Computed values

Compound & Space group & Case & Method & Result & lab value \\
\hline
K5PaS5 & C2/m & - & r²SCAN+rVV10 & NN Pa–S separation 2.61 angstrom; NN K–S separation 2.99 angstrom & - \\
Hf3Pd2Zn & P4mm, No. 99 & - & r2SCAN & main component Vzz of the EFG tensor at Zn 0.16 ×10²¹ V/m²; quadrupole asymmetry parameter for zinc 0.00; Zn NQCC (absolute value) 0.473 MHz; highest nuclear quadrupole resonance frequency of zinc 0.142 MHz & - \\
BaSrPd2In2 & P-3m1, No. 164 & - & r2SCAN & real relative permittivity (n² − k²) at 633 nm -7.9; imaginary permittivity ε″ at 633 nm 6.6 & - \\
Y(CN2)F & Cmcm, No. 63 & - & r2SCAN & hole eff. mass (b direction) 0.66 m_0; hole effective mass along [001] 0.73 m_0; a-axis hole mass mh,a 3.7 m_0 & - \\
ScTiCoRh & P4mm, No. 99 & - & r2SCAN & C_abs/V of a small sphere in water (400–700 nm) 11 μm²/μm³; C_abs/V of a small sphere in water (700–1350 nm) 6.0 μm²/μm³ & - \\
Ac2CdOsO8 & P-1, No. 2 & - & r2SCAN & formation energy relative to the convex hull 29 meV/atom; cohesive energy of the solid 5.41 eV atom⁻¹; crystal density 8.50 g/cm^3; spin-orbit-corrected formation energy per atom -2.160 eV atom⁻¹ & - \\
Pd2IrSe6 & C2/m, No. 12 & - & r²SCAN+rVV10 & real relative permittivity (n² − k²) at 633 nm -4.4; imaginary permittivity ε″ at 633 nm 22 & - \\
Zr4GeSi3 & Pm, No. 6 & - & r2SCAN & reflectivity for light of wavelength 450 nm 44 %; reflectivity for light of wavelength 550 nm 47 %; reflectivity for light of wavelength 633 nm 52 %; reflectivity for light of wavelength 650 nm 53 % & - \\
As2TeSe2 & R3m, No. 160 & - & HSE06 & calculated smallest direct band-gap energy Eg,dir 0.93 eV; calculated SOC-corrected band gap 0.70 eV; calculated direct gap Eg,dir with spin-orbit coupling included 0.76 eV & As2TeSe2 (amorphous): optical gap 1.01 eV (optical absorption edge) \\
MoMn8Ru3 & P3m1, No. 156 & - & r2SCAN & modulus of rigidity (G) 98.0 GPa; Young's modulus (Y) 237 GPa; negative ratio of transverse to axial strain 0.21; crystal density 9.00 g/cm^3; modulus of hydrostatic compression 134 GPa; universal anisotropy index A^U 0.10 & - \\
Sr2LaMg2In2 & R-3m & - & r2SCAN & magnetization M 0.07 μ_B/atom & - \\
Ni2MnF6 & P-31m & - & r²SCAN+U & m*_DOS (electrons) 4.5 m_0; effective density of states for electrons at T = 300 K 2.4e+20 cm⁻³; energy offset of the next same-spin conduction band 0.15 eV; absolute energy difference between the majority- and minority-spin conduction band edges 0.49 eV; hole mass 6.3 m_0; density of states effective mass of holes 10 m_0 & - \\
IrAl6Si2 & P-62m, No. 189 & - & r2SCAN & E_f -0.27 eV atom⁻¹ & - \\
Ca3MgSn & Cmcm, No. 63 & - & r2SCAN & E_f -0.40 eV atom⁻¹ & - \\
Mg13Fe & C2/m, No. 12 & - & r2SCAN & magnetization M 0.00 μ_B/atom & - \\
Ti6GaSb2 & P-62m & - & r2SCAN & mean Bader basin volume V_Bader of Ti 13.1 Å^3; mean Bader basin volume V_Bader of Ga 23.2 Å^3; mean Bader basin volume V_Bader of Sb 30.3 Å^3 & - \\
La2NiRu & P21/m & 99Ru Mössbauer spectrum & r2SCAN & Ru Mössbauer shift δ (w.r.t. Ru metal) 0.09 mm/s; nuclear quadrupole coupling constant of ruthenium 0.46 mm/s; main component Vzz of the EFG tensor at Ru 5.98 ×10²¹ V/m²; quadrupole asymmetry parameter for ruthenium 0.87 & - \\
LaFe4Cm3O12 & Pm, No. 6 & - & r²SCAN+U & m*_DOS (electrons) 8.0 m_0; effective density of states for electrons at T = 300 K 5.6e+20 cm⁻³; energy offset of the next same-spin conduction band 0.00 eV; absolute energy difference between the majority- and minority-spin conduction band edges 0.01 eV; hole mass 4.7 m_0; density of states effective mass of holes 7.2 m_0 & - \\
Li2Cd2TeO6 & C2/m & - & r2SCAN & mean Bader basin volume V_Bader of Li 3.5 Å^3; mean Bader basin volume V_Bader of Cd 15.0 Å^3; mean Bader basin volume V_Bader of Te 8.5 Å^3; mean Bader basin volume V_Bader of O 15.5 Å^3 & - \\
niobium arsenide & P-6m2, No. 187 & - & r2SCAN & reflectivity for light of wavelength 450 nm 44 %; reflectivity for light of wavelength 550 nm 49 %; reflectivity for light of wavelength 633 nm 52 %; reflectivity for light of wavelength 650 nm 52 % & - \\
ScCu & Pnma, No. 62 & - & r2SCAN & L* (CIELAB colour) 75; redness (a*) 3; yellowness (b*) 1; CIELAB chroma C* 3 & - \\
Ca2ZnBi2 & Ibam & - & HSE06 & calculated band gap 0.00 eV & - \\
PSeBr & P2_1/c, No. 14 & - & r²SCAN+rVV10 & energy separation between the two highest valence bands 0.22 eV & - \\
CsSmMnSe3 & Cmcm, No. 63 & - & r²SCAN+rVV10 & Cs 5p electron count per atom (filled states) 6.0; normalized first moment of the occupied Cs 5p projected density of states about the VBM -7.95 eV; Sm 5d electron count per atom (filled states) 1.9; Mn 3d electron count per atom (filled states) 5.4; normalized first moment of the occupied Mn 3d projected density of states about the VBM -2.49 eV; Se 4p electron count per atom (filled states) 4.9 & - \\
IrPdIn2 & Fm-3m, No. 225 & - & r2SCAN & D(EF) with spin-orbit interaction 0.48 per eV per atom & - \\
LaPd6Si4 & P-6m2, No. 187 & - & r2SCAN & main component Vzz of the EFG tensor at La -5.84 ×10²¹ V/m²; quadrupole asymmetry parameter for lanthanum 0.00; La NQCC (absolute value) 29.1 MHz; highest nuclear quadrupole resonance frequency of lanthanum 6.23 MHz & - \\
LaYIr4Si4 & P4/mmm, No. 123 & - & r2SCAN & E_f -1.15 eV atom⁻¹ & - \\
Ca4GaSn3 & Pmm2 & - & r2SCAN & modulus of rigidity (G) 29.0 GPa; Young's modulus (Y) 70.7 GPa; negative ratio of transverse to axial strain 0.22; crystal density 4.14 g/cm^3; modulus of hydrostatic compression 42.0 GPa; universal anisotropy index A^U 0.24 & - \\
Cu2PdTe4 & Imma & - & r2SCAN & wavelength of the reflectance dip 620 nm; reflectance R(λ_dip) 58 % & - \\
cubic Laves phase GdRh2 & - & - & r2SCAN & mean net atomic charge of Gd from Bader analysis 1.49 e; mean net atomic charge of Rh from Bader analysis -0.74 e & - \\
Hf2ON2 & P1 & - & r2SCAN & energy separation between the two highest valence bands 0.04 eV & - \\
Y2Ir4ZnSn3 & P-4m2, No. 115 & - & r2SCAN & C_abs/V of a small sphere in water (400–700 nm) 17 μm²/μm³; C_abs/V of a small sphere in water (700–1350 nm) 6.2 μm²/μm³ & - \\